doped GaAs layer (d = 0.6 µm, N = 1·10¹⁵ cm⁻³) by VASP (mBJ) (remark: an upper limit) -> log10 of the tunnelling current at breakdown -20 A/cm²
IrTi2(101) (I4/mmm, No. 139) by DFT-PBE -> work function 3.28 eV
NaN3 (Cmce), (100) surface by r2SCAN+rVV10 -> surface energy 0.10 J/m2
InTiSeBr5 (P2/m), (001) surface by the study of adsorption in HSE06 (starting from r2SCAN+rVV10's structures) -> adsorption energy of H by HSE06 -0.02 eV
F2Hg (Fm-3m, No. 225) by DD-r2SCANH with spin-orbit coupling -> computed band gap 4.07 eV
Na2PdCl6 (R-3) by HSE06+D3 -> computed band gap 2.63 eV
Sc on nitride planes Al·Al·Al·Al·Al·Al·Al·Al·Al·Al·Al·Al·Al on GaN at +0% strain, In in channel plane 2 by our DFT code (PBE) (remark: planes in order from the GaN) -> sheet density 42.5 10¹²/cm², mean barrier height 1.35 eV, least buckling of a nitride plane 0.57 Å, depth of the electron gas 3.67 Å, subband splitting 0.881 eV
Ge: germanium with 4 O and 1 Sn added, and 1 Ge removed, structure 43a5a6 by our DFT code (PBEsol) -> energy from the start -0.02 eV